{"formula": "Pb2MgZn3S6", "sg": "Pm", "xc": "HSE06", "calculated band gap [eV]": 2.3}